Computed values

* BaCdPt2In in F222: OFR2 near-Fermi-level density of states (DOS, window half-width ≈ 0.2 eV) 0.464 states/eV per atom
* hexagonal Mn3Ge in P63/mmc: LDA near-Fermi-level density of states (DOS, window half-width ≈ 0.2 eV) 1.462 states/eV per atom, spin polarization near EF -17.23 %, largest local spin magnetic moment μ_spin 1.861 μB; vs lab value: ordered moment = 2 μB (hexagonal, for Mn, neutron diffraction)
* HfNbMo2 in Pm, on the lattice of TiNbMo2: vdW-DF-cx near-Fermi-level density of states (DOS, window half-width ≈ 0.2 eV) 0.923 states/eV per atom, mean Fermi speed 4.704 10⁵ m/s
* BaSrZnMoO6 in F-43m: LDA+U theoretical band gap 2.4 eV
* Y3Fe2Zn in P4/mmm: HSE06 net spin moment 0.9 μ_B/atom
* ordered Ba0.8Ca0.2O in I4/m: rigid-ion Morse (force field) V/N 19 Å3/atom
* LaCaNiCu in Amm2: r2SCAN resistivity ρ at 300 K 50 micro-ohm cm
* NaAg4Br5 in I4/mmm, on the lattice of NaAg4Cl5: DSH+SOC theoretical direct band gap 4.760 eV
* HfZrSe2Te2 in P-3m1, +0.5% biaxial strain in the (0001) plane: r²SCAN+D3(BJ) lattice strain Δd/d0 of the (0001) planes -0.243 %
* aluminium niobate (AlNbO4) in Cmmm: SevenNet-l3i5+D3(BJ) (machine-learned potential) incompressibility 216 GPa
* CsNaMg2As2 in P4mm: MACE-MPA-0 (machine-learned potential) lowest Γ-point phonon frequency excluding acoustic modes (imaginary reported as negative) 54.30 cm⁻¹
* CaCuAl in I4/mmm: HSE06 theoretical band gap 0.0 eV